{"formula": "VFeCo6", "sg": "P-6m2, hexagonal", "xc": "r²SCAN", "remark": "doubtful", "net magnetization [μ_B/atom]": 1.2}
{"formula": "AuFeFBr3", "sg": "P1, triclinic", "xc": "rev-vdW-DF2", "net magnetization [μ_B/atom]": 0.0}
{"formula": "Ti3Au5", "sg": "P4/mmm, tetragonal", "case": "[001]–[100] shear strain: +0.75%", "xc": "PBEsol", "remark": "doubtful: the run may have ended in a false, metastable or unconverged electronic or spin state", "net magnetization [μ_B/atom]": 0.0}
{"formula": "Nb2Co", "sg": "P-3m1, trigonal", "xc": "LDA (VWN)", "net magnetization [μ_B/atom]": 0.3}
{"formula": "alpha-Sr2VO4", "sg": "I4/mmm", "case": "-0.5% biaxial strain in the (100) plane", "xc": "r²SCAN", "net magnetization [μ_B/atom]": 0.1}
{"formula": "NbWCo10", "sg": "P312, trigonal", "case": "1.5 GPa", "xc": "r²SCAN", "net magnetization [μ_B/atom]": 1.2}
{"formula": "Fe6CoPt2Ni", "sg": "P4mm", "case": "at 7.5 GPa", "xc": "r²SCAN", "net magnetization [μ_B/atom]": 2.1}
{"formula": "AgTlVF6", "sg": "F-43m, cubic", "case": "-4.5% biaxial strain parallel to (111), zero out-of-plane strain", "xc": "r²SCAN", "net magnetization [μ_B/atom]": 0.1}
{"formula": "Pd3Co", "sg": "P63/mmc, hexagonal", "xc": "PBEsol", "net magnetization [μ_B/atom]": 0.8, "lab value": "Pd3Co (phase not stated): saturation moment per atom = 0.84 μB"}
{"formula": "BiVSe4", "sg": "C2/m, monoclinic", "xc": "rev-vdW-DF2", "net magnetization [μ_B/atom]": 0.1}
{"formula": "Pt3Fe2Co", "sg": "Pmm2, orthorhombic", "xc": "WC", "net magnetization [μ_B/atom]": 1.4}
{"formula": "Mn3Pd7", "sg": "C2/m, monoclinic", "case": "FM state", "xc": "r²SCAN", "net magnetization [μ_B/atom]": 1.4}
{"formula": "VFeCoGa", "sg": "F-43m, cubic", "case": "uniaxial [001] strain of +1.6%, laterally clamped", "xc": "WC", "net magnetization [μ_B/atom]": 0.2}
{"formula": "SnB2VO6", "sg": "R-3, rhombohedral", "case": "uniaxial [0001] strain of -2.4%, laterally clamped", "xc": "r²SCAN", "net magnetization [μ_B/atom]": 0.1}
{"formula": "CrIr3", "sg": "Pm-3m, cubic", "case": "[110]–[001] shear strain: +2.25%", "xc": "OFR2", "net magnetization [μ_B/atom]": 0.3}
{"formula": "RbMnSb", "sg": "P4/nmm, tetragonal", "case": "at the lattice parameters of RbMnAs", "xc": "HSE06", "net magnetization [μ_B/atom]": 0.0}
{"formula": "Y8Fe2InGa5", "sg": "I4/mmm, tetragonal", "xc": "r2SCAN+rVV10", "net magnetization [μ_B/atom]": 0.2}
{"formula": "Mn2RuIn", "sg": "F-43m, cubic", "xc": "SOGGA", "net magnetization [μ_B/atom]": 0.3}
{"formula": "chromium arsenide (CrAs)", "sg": "I41md, tetragonal", "xc": "PBEsol", "net magnetization [μ_B/atom]": 0.3, "lab value": "CrAs (zincblende, F-43m): saturation moment per atom = 1.5 μB (film, 300 K, epitaxial on GaAs(001), field in plane, SQUID magnetometry)"}
{"formula": "VSnS3Se", "sg": "Ima2, orthorhombic", "case": "+2% biaxial strain parallel to (001), zero out-of-plane strain", "xc": "PBEsol", "net magnetization [μ_B/atom]": 0.1}
{"formula": "Sc3Cu4", "sg": "I4/mmm, tetragonal", "case": "-1.6% equibiaxial strain in (001)", "xc": "PBEsol", "net magnetization [μ_B/atom]": 0.1}
{"formula": "HfZrOsCo", "sg": "F-43m, cubic", "xc": "r²SCAN", "net magnetization [μ_B/atom]": 0.3}
{"formula": "SnTiH6", "sg": "Fm-3m, cubic", "xc": "r²SCAN", "net magnetization [μ_B/atom]": 0.2}
{"formula": "BaVI4", "sg": "P2/m", "case": "spins up-up-down", "xc": "LDA+U", "net magnetization [μ_B/atom]": 0.2}
{"formula": "TiCr2S6", "sg": "C2/m, monoclinic", "case": "uniaxial [010] strain of +1.5%, laterally clamped", "xc": "LDA", "net magnetization [μ_B/atom]": 0.5}
{"formula": "Mg2Mn4Se4TeS", "sg": "Cm, monoclinic", "xc": "PBEsol", "net magnetization [μ_B/atom]": 1.7}
{"formula": "Au7Co", "sg": "Fm-3m", "xc": "PBEsol", "remark": "not the ground state", "net magnetization [μ_B/atom]": 0.2}
{"formula": "VCd12", "sg": "Im-3, cubic", "xc": "LDA", "net magnetization [μ_B/atom]": 0.2}
{"formula": "Cr3Ge", "sg": "Fm-3m", "case": "-0.5% biaxial strain in the (111) plane", "xc": "TASK", "net magnetization [μ_B/atom]": 0.6}
{"formula": "MnRu2Ga", "sg": "R-3m, rhombohedral", "xc": "r²SCAN", "net magnetization [μ_B/atom]": 0.0}
{"formula": "FeCl2F6", "sg": "R-3, rhombohedral", "xc": "MN12-SX", "net magnetization [μ_B/atom]": 0.2}
{"formula": "Sr2NiO4", "sg": "I4/mmm, tetragonal", "case": "FM state", "xc": "HSE06", "net magnetization [μ_B/atom]": 0.0}